Relaxed structures from a DFT study of Ni substituting for Si at the coincidence interface of Si-terminated NiSi2(111) with N-terminated TiN(111)

They can include metastable forms and reference structures, such as a clean host or a free molecule. Learned potentials proposed many of the starting structures, and made any amorphous part.

A periodic cell (N48Ni37Si71Ti36), relaxed in r2SCAN with the first 45 atoms held:
192
Lattice="9.52 3.2978 0 -7.616 6.5957 0 -0.0159 -0.3525 24.9285" pbc="T T T"
Ti 0.306 1.656 19.233
Ti 2.287 3.661 19.218
Ti -0.454 4.377 19.205
Ti -3.348 4.911 19.335
Ti -6.318 5.461 19.349
Ti 3.211 0.944 19.36
Ti -2.504 2.222 19.355
Ti 8.033 2.756 19.421
Ti 5.094 3.204 19.421
Ti 4.212 5.913 19.357
Ti 1.45 6.527 19.365
Ti -1.447 7.036 19.392
N 1.895 2.041 20.399
N -0.888 2.814 20.391
N 1.159 4.834 20.39
N 4.813 1.485 20.456
N 6.697 3.858 20.46
N -1.688 5.34 20.525
N 0.177 7.631 20.457
N 0.099 0.089 20.561
N -3.789 3.319 20.61
N 3.753 4.257 20.557
N -4.71 5.871 20.609
N 3.059 7.093 20.62
Si -4.98 4.329 21.495
Si 1.004 1.163 21.707
Si -1.187 4.036 21.697
Si 2.369 4.491 21.696
Si 6.536 4.207 22.139
Si 0.58 7.601 22.135
Si -3.011 7.752 22.138
Ni -3.132 3.182 22.677
Ni -4.908 6.486 22.681
Ni 2.627 6.594 22.68
Ni 0.74 3.223 22.897
Ni 8.427 3.162 22.915
Ni 4.562 3.312 22.918
Ni -1.251 6.493 22.939
Si -1.142 2.089 23.432
Si 2.664 2.154 23.442
Si 0.696 5.419 23.445
Si 6.453 2.124 23.494
Si -3.08 5.336 23.52
Si 4.481 5.473 23.521
Si 2.723 8.744 23.526
Si -3.077 3.553 0.064
Si -4.915 6.833 0.069
Si 2.677 6.903 0.071
Si 0.773 3.561 0.188
Si 4.549 3.613 0.205
Si 8.441 3.568 0.203
Si -1.162 6.814 0.219
Ni 2.688 2.414 0.924
Ni -1.173 2.477 0.917
Ni 6.481 2.469 0.918
Ni 0.799 5.786 0.925
Ni -3.063 5.717 0.981
Ni 4.557 5.804 0.976
Ni 2.719 9.061 0.98
Si 0.76 1.376 1.693
Si 2.673 4.641 1.678
Si -1.122 4.661 1.693
Si 6.468 4.672 1.704
Si -3.032 7.933 1.707
Si 0.786 7.969 1.698
Si -4.943 4.662 1.778
Si 2.695 2.431 3.267
Si -1.136 2.46 3.26
Si 6.5 2.456 3.276
Si -3.047 5.733 3.302
Si 0.79 5.749 3.262
Si 4.595 5.774 3.295
Si 2.698 9.052 3.299
Ni 0.763 1.371 4.023
Ni 2.695 4.627 3.997
Ni -1.114 4.652 4.027
Ni 6.501 4.66 4.046
Ni -3.013 7.934 4.049
Ni 0.785 7.945 4.03
Ni -4.937 4.657 4.128
Si 0.782 3.551 4.827
Si 4.616 3.554 4.816
Si 8.399 3.557 4.831
Si -1.109 6.825 4.845
Si 2.676 6.821 4.835
Si -3.009 3.549 4.859
Si -4.963 6.88 4.857
Si 2.726 4.618 6.355
Si -3.011 7.937 6.4
Si 0.784 7.897 6.39
Si 0.692 1.403 6.483
Si -1.105 4.569 6.452
Si -4.945 4.661 6.457
Si 6.597 4.691 6.478
Ni 8.402 3.45 7.1
Ni 4.646 3.54 7.092
Ni -3.048 3.585 7.14
Ni 0.849 3.597 7.096
Ni -1.107 6.805 7.147
Ni 2.681 6.773 7.126
Ni -4.96 6.899 7.146
Si 6.503 2.43 7.928
Si 4.613 5.717 7.921
Si -3.042 5.772 7.892
Si 2.676 8.991 7.923
Si 2.713 2.519 7.961
Si 0.769 5.713 8.01
Ni -1.074 2.382 8.341
Si 0.593 3.546 9.471
Si -2.811 3.575 9.52
Si 4.637 3.572 9.542
Si 8.312 3.62 9.52
Si 2.62 6.647 9.539
Si -5.042 7.046 9.541
Si -1.155 6.878 9.563
Ni 0.613 1.405 10.127
Ni -3.137 5.956 10.114
Ni 6.507 2.437 10.173
Ni 2.701 2.707 10.235
Ni 4.747 5.742 10.18
Ni 2.556 8.837 10.18
Ni 0.613 5.671 10.293
Si -4.884 4.654 10.489
Ni -1.285 2.72 11.004
Si 4.611 1.528 11.228
Si -1.456 5.013 11.338
Si 0.553 7.802 11.266
Si 6.542 4.363 11.374
Si 2.312 3.789 12.195
Si 0.452 1.544 12.25
Si -6.203 5.441 12.322
Si 4.293 6.026 12.295
N 4.77 1.572 13.013
N -0.796 2.557 13.041
N -1.775 5.364 13.042
N 0.208 7.672 13.026
N 0.248 -0.011 13.127
N 1.898 2.22 13.117
N 6.693 3.859 13.094
N 3.767 4.451 13.07
N 1.157 4.801 13.136
N 3.075 7.132 13.111
N -3.856 3.178 13.275
N -4.797 5.959 13.258
Ti -0.185 5.979 14.14
Ti -3.091 6.498 14.133
Ti 6.433 2.108 14.161
Ti -2.165 3.714 14.165
Ti -1.266 0.997 14.33
Ti 3.618 2.64 14.341
Ti 0.663 3.277 14.39
Ti 5.475 4.811 14.394
Ti 1.623 8.187 14.382
Ti 1.728 0.531 14.511
Ti -4.948 4.352 14.518
Ti 2.584 5.472 14.453
N -0.579 4.351 15.509
N -1.488 7.067 15.454
N 3.323 1.018 15.578
N 0.37 1.589 15.594
N -2.474 2.116 15.561
N 7.983 2.674 15.558
N 5.162 3.184 15.567
N 2.311 3.776 15.583
N -3.355 4.878 15.554
N -6.277 5.45 15.648
N 1.324 6.562 15.57
N 4.196 5.966 15.652
Ti -1.822 5.425 16.738
Ti 0.076 -0.066 16.846
Ti 4.845 1.56 16.812
Ti 1.998 2.137 16.821
Ti -0.884 2.67 16.797
Ti -3.736 3.211 16.844
Ti 6.721 3.757 16.843
Ti 1.03 4.911 16.793
Ti -4.638 5.981 16.85
Ti 0.1 7.641 16.814
Ti 3.897 4.338 16.852
Ti 2.937 7.108 16.878
N 0.708 3.238 17.983
N -2.138 3.81 18.031
N -0.206 6.024 18.05
N 1.657 0.474 18.057
N -1.248 1.044 18.07
N 6.431 2.125 18.131
N 3.605 2.623 18.071
N -4.985 4.334 18.101
N 5.467 4.853 18.107
N 2.638 5.425 18.057
N -3.05 6.522 18.085
N 1.651 8.201 18.108

A periodic cell (N48Ni37Si71Ti36), relaxed in r2SCAN with the first 45 atoms held:
192
Lattice="9.52 3.2978 0 -7.616 6.5957 0 -0.0159 -0.3525 24.9285" pbc="T T T"
Ti 0.306 1.656 19.233
Ti 2.287 3.661 19.218
Ti -0.454 4.377 19.205
Ti -3.348 4.911 19.335
Ti -6.318 5.461 19.349
Ti 3.211 0.944 19.36
Ti -2.504 2.222 19.355
Ti 8.033 2.756 19.421
Ti 5.094 3.204 19.421
Ti 4.212 5.913 19.357
Ti 1.45 6.527 19.365
Ti -1.447 7.036 19.392
N 1.895 2.041 20.399
N -0.888 2.814 20.391
N 1.159 4.834 20.39
N 4.813 1.485 20.456
N 6.697 3.858 20.46
N -1.688 5.34 20.525
N 0.177 7.631 20.457
N 0.099 0.089 20.561
N -3.789 3.319 20.61
N 3.753 4.257 20.557
N -4.71 5.871 20.609
N 3.059 7.093 20.62
Si -4.98 4.329 21.495
Si 1.004 1.163 21.707
Si -1.187 4.036 21.697
Si 2.369 4.491 21.696
Si 6.536 4.207 22.139
Si 0.58 7.601 22.135
Si -3.011 7.752 22.138
Ni -3.132 3.182 22.677
Ni -4.908 6.486 22.681
Ni 2.627 6.594 22.68
Ni 0.74 3.223 22.897
Ni 8.427 3.162 22.915
Ni 4.562 3.312 22.918
Ni -1.251 6.493 22.939
Si -1.142 2.089 23.432
Si 2.664 2.154 23.442
Si 0.696 5.419 23.445
Si 6.453 2.124 23.494
Si -3.08 5.336 23.52
Si 4.481 5.473 23.521
Si 2.723 8.744 23.526
Si -3.068 3.559 0.058
Si -4.91 6.837 0.064
Si 2.682 6.906 0.065
Si 0.782 3.561 0.182
Si 4.556 3.618 0.2
Si 8.442 3.574 0.198
Si -1.154 6.815 0.213
Ni 2.698 2.418 0.92
Ni -1.165 2.482 0.908
Ni 6.486 2.467 0.911
Ni 0.808 5.784 0.91
Ni -3.056 5.723 0.973
Ni 4.569 5.813 0.964
Ni 2.719 9.067 0.963
Si 0.769 1.379 1.676
Si 2.686 4.648 1.661
Si -1.114 4.666 1.678
Si 6.477 4.674 1.682
Si -3.025 7.936 1.704
Si 0.794 7.967 1.679
Si -4.941 4.673 1.754
Si -1.122 2.467 3.245
Si 0.804 5.747 3.242
Si 2.712 2.441 3.259
Si 6.508 2.452 3.263
Si -3.038 5.745 3.288
Si 4.614 5.789 3.275
Si 2.698 9.063 3.274
Ni 0.778 1.381 3.999
Ni 2.724 4.644 3.97
Ni -1.104 4.661 4.005
Ni 6.516 4.657 4.01
Ni -3.005 7.939 4.047
Ni 0.794 7.935 4
Ni -4.944 4.684 4.089
Si -3.011 3.558 4.788
Si 0.805 3.568 4.777
Si 4.638 3.562 4.799
Si 8.416 3.554 4.78
Si -1.102 6.825 4.835
Si 2.695 6.831 4.817
Si -4.956 6.894 4.86
Si 2.788 4.651 6.328
Si 0.807 7.879 6.349
Si -1.086 4.571 6.449
Si -4.928 4.691 6.418
Si 6.627 4.693 6.444
Si -2.996 7.94 6.399
Si 0.716 1.42 6.452
Ni 8.437 3.425 7.028
Ni -3.041 3.585 7.005
Ni 0.905 3.625 7.018
Ni 4.686 3.56 7.069
Ni -1.093 6.813 7.14
Ni 2.719 6.791 7.114
Ni -4.941 6.924 7.159
Si 6.526 2.429 7.887
Si 2.751 2.555 7.925
Si -3.02 5.737 7.929
Si 2.705 8.992 7.901
Si 0.791 5.741 7.955
Si 4.701 5.769 7.963
Ni -1.038 2.39 8.19
Si 0.65 3.6 9.316
Si 8.367 3.512 9.361
Ni -3.005 3.872 9.376
Si 4.664 3.577 9.48
Si 2.572 6.697 9.534
Si -1.172 6.885 9.551
Si -5.163 7.165 9.56
Ni 6.521 2.447 10.139
Ni 0.454 1.547 10.186
Ni 2.678 2.838 10.212
Ni 0.594 5.673 10.243
Ni 4.573 5.69 10.22
Ni -3.213 6.174 10.165
Ni 2.592 8.902 10.175
Si -4.853 4.647 10.39
Si -1.548 2.585 10.485
Si 4.583 1.611 11.231
Si -1.531 4.993 11.238
Si 0.543 7.796 11.247
Si 6.43 4.295 11.404
Si 2.306 3.783 12.224
Si 0.37 1.612 12.305
Si -6.221 5.464 12.31
Si 4.287 6.009 12.315
N 4.764 1.598 13.013
N -1.784 5.319 12.986
N 0.202 7.669 13.013
N 0.229 0.002 13.139
N 1.884 2.226 13.142
N 6.68 3.849 13.118
N 3.761 4.442 13.114
N 3.076 7.144 13.101
N -0.781 2.563 13.242
N 1.154 4.798 13.155
N -4.805 5.961 13.239
N -3.852 3.174 13.275
Ti -0.202 5.964 14.101
Ti -3.094 6.498 14.116
Ti 6.422 2.087 14.17
Ti -2.164 3.713 14.179
Ti -1.281 0.983 14.359
Ti 3.615 2.642 14.358
Ti 0.675 3.281 14.445
Ti 5.469 4.81 14.419
Ti 1.617 8.187 14.377
Ti 1.724 0.534 14.504
Ti -4.952 4.358 14.507
Ti 2.581 5.481 14.467
N -1.494 7.06 15.443
N -0.582 4.359 15.522
N -3.359 4.879 15.55
N 3.322 1.014 15.577
N 0.377 1.579 15.625
N -2.479 2.115 15.58
N 7.981 2.668 15.57
N 5.161 3.181 15.58
N 2.319 3.781 15.606
N -6.279 5.449 15.646
N 1.317 6.561 15.573
N 4.193 5.973 15.657
Ti -1.824 5.434 16.734
Ti 4.843 1.559 16.814
Ti 2.007 2.132 16.837
Ti -0.89 2.667 16.812
Ti -3.74 3.213 16.848
Ti 1.029 4.917 16.805
Ti -4.637 5.979 16.845
Ti 0.098 7.638 16.812
Ti 0.081 -0.075 16.859
Ti 6.72 3.754 16.856
Ti 3.891 4.34 16.861
Ti 2.943 7.111 16.881
N 0.71 3.239 17.987
N -2.141 3.813 18.033
N 1.658 0.471 18.059
N -1.248 1.04 18.076
N 6.43 2.121 18.135
N 3.608 2.622 18.077
N -4.986 4.335 18.103
N 5.469 4.855 18.111
N 2.639 5.428 18.062
N -0.21 6.022 18.053
N -3.052 6.522 18.086
N 1.65 8.196 18.11

A periodic cell (N48Ni37Si71Ti36), relaxed in r2SCAN with the first 45 atoms held:
192
Lattice="9.52 3.2978 0 -7.616 6.5957 0 -0.0159 -0.3525 24.9285" pbc="T T T"
Ti 0.306 1.656 19.233
Ti 2.287 3.661 19.218
Ti -0.454 4.377 19.205
Ti -3.348 4.911 19.335
Ti -6.318 5.461 19.349
Ti 3.211 0.944 19.36
Ti -2.504 2.222 19.355
Ti 8.033 2.756 19.421
Ti 5.094 3.204 19.421
Ti 4.212 5.913 19.357
Ti 1.45 6.527 19.365
Ti -1.447 7.036 19.392
N 1.895 2.041 20.399
N -0.888 2.814 20.391
N 1.159 4.834 20.39
N 4.813 1.485 20.456
N 6.697 3.858 20.46
N -1.688 5.34 20.525
N 0.177 7.631 20.457
N 0.099 0.089 20.561
N -3.789 3.319 20.61
N 3.753 4.257 20.557
N -4.71 5.871 20.609
N 3.059 7.093 20.62
Si -4.98 4.329 21.495
Si 1.004 1.163 21.707
Si -1.187 4.036 21.697
Si 2.369 4.491 21.696
Si 6.536 4.207 22.139
Si 0.58 7.601 22.135
Si -3.011 7.752 22.138
Ni -3.132 3.182 22.677
Ni -4.908 6.486 22.681
Ni 2.627 6.594 22.68
Ni 0.74 3.223 22.897
Ni 8.427 3.162 22.915
Ni 4.562 3.312 22.918
Ni -1.251 6.493 22.939
Si -1.142 2.089 23.432
Si 2.664 2.154 23.442
Si 0.696 5.419 23.445
Si 6.453 2.124 23.494
Si -3.08 5.336 23.52
Si 4.481 5.473 23.521
Si 2.723 8.744 23.526
Si -3.098 3.563 0.06
Si -4.935 6.845 0.064
Si 2.654 6.911 0.064
Si 0.748 3.571 0.184
Si 4.523 3.625 0.2
Si 8.413 3.58 0.199
Si -1.187 6.822 0.216
Ni 2.663 2.429 0.919
Ni -1.2 2.488 0.913
Ni 6.451 2.477 0.912
Ni 0.773 5.796 0.916
Ni -3.091 5.727 0.973
Ni 4.529 5.819 0.964
Ni 2.69 9.075 0.968
Si 0.732 1.388 1.677
Si -1.151 4.675 1.682
Si 2.645 4.657 1.668
Si 6.434 4.686 1.684
Si -3.064 7.943 1.7
Si 0.756 7.981 1.681
Si -4.977 4.678 1.758
Si 0.738 5.77 3.249
Si -1.187 2.479 3.25
Si 2.648 2.456 3.257
Si 6.441 2.473 3.263
Si -3.099 5.752 3.289
Si 4.54 5.803 3.277
Si 2.641 9.076 3.278
Ni 0.715 1.392 4.001
Ni -1.167 4.673 4.013
Ni 2.647 4.659 3.984
Ni 6.437 4.682 4.012
Ni -3.073 7.946 4.04
Ni 0.727 7.965 4.005
Ni -5.002 4.689 4.1
Si -3.074 3.576 4.816
Si 0.73 3.576 4.796
Si 4.559 3.573 4.794
Si 8.338 3.584 4.784
Si -1.165 6.844 4.83
Si 2.619 6.853 4.821
Si -5.029 6.901 4.855
Si 2.661 4.662 6.34
Si 0.63 1.432 6.449
Si -1.188 4.596 6.444
Si -5.047 4.71 6.426
Si 6.487 4.728 6.432
Si 0.707 7.936 6.358
Si -3.103 7.953 6.385
Ni 8.313 3.508 7.032
Ni 0.784 3.628 7.048
Ni -3.161 3.63 7.074
Ni 4.561 3.551 7.063
Ni -1.184 6.834 7.132
Ni 2.6 6.833 7.117
Ni -5.058 6.921 7.156
Si 6.423 2.454 7.895
Si 4.516 5.739 7.904
Si -3.134 5.824 7.887
Si 2.635 2.519 7.96
Si 0.717 5.763 7.977
Si 2.569 9.033 7.952
Ni -1.188 2.497 8.32
Si 8.224 3.63 9.349
Si 0.663 3.633 9.353
Si -3.209 3.768 9.389
Si 4.569 3.525 9.496
Si -1.226 6.882 9.545
Si 2.556 6.767 9.592
Si -5.239 6.942 9.634
Ni -3.173 6.025 10.128
Ni 0.399 1.585 10.179
Ni 6.471 2.44 10.151
Ni 2.644 2.663 10.249
Ni 4.617 5.631 10.153
Ni 2.295 8.988 10.221
Ni 0.566 5.707 10.255
Ni -5.115 4.661 10.419
Si -1.505 2.668 10.689
Si 4.586 1.524 11.235
Si -1.477 5.022 11.335
Si 0.481 7.784 11.278
Si 6.424 4.303 11.402
Si 2.32 3.785 12.209
Si 0.411 1.591 12.305
Si -6.161 5.436 12.259
Si 4.311 6.067 12.253
N 4.778 1.578 13.018
N 0.192 7.661 13.041
N 0.262 -0.013 13.121
N 1.906 2.22 13.141
N 6.691 3.843 13.112
N 3.775 4.457 13.074
N -1.767 5.339 13.051
N 3.084 7.144 13.107
N -0.758 2.549 13.236
N 1.163 4.791 13.152
N -4.777 5.955 13.242
N -3.835 3.18 13.256
Ti -0.175 5.962 14.142
Ti -3.084 6.491 14.135
Ti 6.428 2.088 14.181
Ti -2.153 3.706 14.207
Ti -1.268 0.98 14.35
Ti 3.625 2.641 14.348
Ti 0.691 3.275 14.44
Ti 5.468 4.816 14.388
Ti 2.602 5.478 14.449
Ti 1.64 8.193 14.361
Ti 1.738 0.518 14.497
Ti -4.938 4.351 14.503
N -0.567 4.352 15.531
N -1.482 7.062 15.461
N 3.33 1.015 15.578
N 0.387 1.574 15.623
N -2.472 2.108 15.573
N 7.994 2.664 15.565
N 5.168 3.183 15.573
N 2.33 3.779 15.6
N -3.35 4.876 15.558
N -6.268 5.446 15.643
N 4.205 5.969 15.65
N 1.334 6.562 15.569
Ti -1.816 5.431 16.744
Ti 4.851 1.559 16.82
Ti 2.014 2.129 16.835
Ti -0.878 2.666 16.809
Ti -3.734 3.21 16.845
Ti 6.727 3.755 16.846
Ti 1.039 4.912 16.804
Ti -4.629 5.975 16.846
Ti 0.109 7.638 16.816
Ti 0.088 -0.077 16.857
Ti 3.902 4.337 16.855
Ti 2.948 7.107 16.874
N 0.714 3.236 17.987
N -2.137 3.809 18.034
N 1.663 0.47 18.058
N -1.244 1.038 18.073
N 6.436 2.121 18.133
N 3.611 2.623 18.076
N -4.982 4.332 18.101
N 5.472 4.854 18.109
N 2.644 5.426 18.06
N -0.202 6.021 18.053
N -3.048 6.522 18.088
N 1.656 8.196 18.11

A periodic cell (N48Ni37Si71Ti36), relaxed in r2SCAN with the first 45 atoms held:
192
Lattice="9.52 3.2978 0 -7.616 6.5957 0 -0.0159 -0.3525 24.9285" pbc="T T T"
Ti 0.306 1.656 19.233
Ti 2.287 3.661 19.218
Ti -0.454 4.377 19.205
Ti -3.348 4.911 19.335
Ti -6.318 5.461 19.349
Ti 3.211 0.944 19.36
Ti -2.504 2.222 19.355
Ti 8.033 2.756 19.421
Ti 5.094 3.204 19.421
Ti 4.212 5.913 19.357
Ti 1.45 6.527 19.365
Ti -1.447 7.036 19.392
N 1.895 2.041 20.399
N -0.888 2.814 20.391
N 1.159 4.834 20.39
N 4.813 1.485 20.456
N 6.697 3.858 20.46
N -1.688 5.34 20.525
N 0.177 7.631 20.457
N 0.099 0.089 20.561
N -3.789 3.319 20.61
N 3.753 4.257 20.557
N -4.71 5.871 20.609
N 3.059 7.093 20.62
Si -4.98 4.329 21.495
Si 1.004 1.163 21.707
Si -1.187 4.036 21.697
Si 2.369 4.491 21.696
Si 6.536 4.207 22.139
Si 0.58 7.601 22.135
Si -3.011 7.752 22.138
Ni -3.132 3.182 22.677
Ni -4.908 6.486 22.681
Ni 2.627 6.594 22.68
Ni 0.74 3.223 22.897
Ni 8.427 3.162 22.915
Ni 4.562 3.312 22.918
Ni -1.251 6.493 22.939
Si -1.142 2.089 23.432
Si 2.664 2.154 23.442
Si 0.696 5.419 23.445
Si 6.453 2.124 23.494
Si -3.08 5.336 23.52
Si 4.481 5.473 23.521
Si 2.723 8.744 23.526
Si -3.087 3.566 0.059
Si -4.927 6.847 0.062
Si 2.667 6.916 0.063
Si 0.759 3.572 0.182
Si 4.535 3.627 0.2
Si 8.425 3.582 0.197
Si -1.175 6.824 0.214
Ni 2.674 2.432 0.917
Ni -1.187 2.49 0.91
Ni 6.466 2.478 0.905
Ni 0.789 5.798 0.908
Ni -3.081 5.733 0.971
Ni 4.544 5.822 0.96
Ni 2.701 9.08 0.966
Si 0.746 1.392 1.682
Si -1.137 4.678 1.673
Si 2.662 4.661 1.665
Si 6.449 4.685 1.679
Si -3.051 7.948 1.698
Si 0.772 7.982 1.68
Si -4.965 4.681 1.76
Si -1.16 2.483 3.245
Si 0.77 5.773 3.24
Si 2.67 2.463 3.254
Si 6.469 2.475 3.256
Si -3.078 5.761 3.286
Si 4.571 5.806 3.271
Si 2.665 9.083 3.277
Ni 0.741 1.402 4.013
Ni -1.14 4.684 3.992
Ni 2.682 4.663 3.979
Ni 6.468 4.677 4.004
Ni -3.047 7.961 4.035
Ni 0.756 7.965 4.001
Ni -4.98 4.692 4.099
Si -3.04 3.575 4.793
Si 0.758 3.594 4.792
Si 4.592 3.58 4.803
Si 8.366 3.579 4.788
Si -1.139 6.853 4.824
Si 2.644 6.855 4.828
Si -4.994 6.908 4.856
Si 2.696 4.674 6.332
Si -1.144 4.617 6.411
Si -5 4.72 6.424
Si 6.542 4.71 6.424
Si 0.742 7.929 6.355
Si -3.054 7.976 6.379
Si 0.657 1.453 6.461
Ni 8.353 3.493 7.04
Ni -3.106 3.627 7.038
Ni 0.817 3.662 7.044
Ni 4.618 3.572 7.082
Ni -1.155 6.847 7.098
Ni 2.627 6.823 7.129
Ni -5 6.939 7.158
Si 6.462 2.406 7.942
Si 2.699 2.559 7.922
Si -3.031 5.837 7.896
Si 4.567 5.753 7.89
Si 2.619 9.037 7.903
Si 0.643 5.804 8.102
Ni -1.122 2.474 8.33
Si 0.733 3.567 9.313
Si -3.018 3.684 9.295
Si 8.304 3.616 9.358
Si 4.634 3.596 9.522
Si 2.594 6.688 9.513
Si -5.198 7.091 9.54
Ni -1.159 6.801 9.713
Ni -3.31 5.934 10.101
Ni 0.459 1.535 10.209
Ni 6.529 2.534 10.172
Ni 2.698 2.727 10.212
Ni 4.682 5.764 10.162
Ni 2.453 8.902 10.175
Ni 0.807 5.548 10.37
Si -5.01 4.671 10.475
Si -1.394 2.701 10.765
Si -2.913 8.063 11.177
Si -1.452 5.104 11.295
Si 0.399 7.705 11.251
Si 6.488 4.365 11.416
Si 2.315 3.793 12.2
Si 0.418 1.584 12.328
Si -6.218 5.447 12.334
Si 4.301 6.031 12.294
N 4.784 1.559 12.978
N -1.773 5.338 13.027
N 0.189 7.651 13.027
N 0.239 -0.012 13.146
N 1.908 2.226 13.133
N 6.69 3.852 13.117
N 3.771 4.453 13.072
N 1.156 4.799 13.142
N 3.071 7.132 13.116
N -0.764 2.552 13.235
N -3.843 3.179 13.272
N -4.803 5.96 13.258
Ti -0.19 5.959 14.136
Ti -3.09 6.494 14.119
Ti 6.422 2.086 14.166
Ti -2.158 3.715 14.21
Ti 3.633 2.631 14.329
Ti -1.275 0.98 14.36
Ti 0.688 3.28 14.438
Ti 5.472 4.812 14.407
Ti 1.614 8.179 14.381
Ti 1.732 0.524 14.526
Ti -4.944 4.353 14.513
Ti 2.591 5.476 14.458
N -0.572 4.352 15.529
N -1.489 7.061 15.454
N 3.33 1.015 15.577
N 0.38 1.577 15.625
N -2.475 2.111 15.579
N 7.985 2.664 15.571
N 5.165 3.179 15.572
N 2.329 3.775 15.597
N -3.354 4.876 15.557
N 1.325 6.557 15.576
N -6.277 5.444 15.652
N 4.199 5.967 15.655
Ti -1.82 5.432 16.742
Ti 4.846 1.558 16.814
Ti 2.012 2.133 16.834
Ti -0.881 2.665 16.81
Ti -3.737 3.208 16.85
Ti 6.723 3.753 16.85
Ti 1.033 4.914 16.803
Ti -4.629 5.974 16.849
Ti 0.105 7.637 16.82
Ti 0.084 -0.076 16.863
Ti 3.896 4.333 16.856
Ti 2.945 7.107 16.881
N 0.713 3.237 17.988
N -2.139 3.81 18.034
N 1.661 0.471 18.06
N -1.247 1.039 18.076
N 6.432 2.12 18.135
N 3.611 2.622 18.076
N -4.984 4.333 18.105
N 5.469 4.853 18.11
N 2.642 5.425 18.06
N -0.206 6.021 18.055
N -3.048 6.523 18.089
N 1.653 8.195 18.112
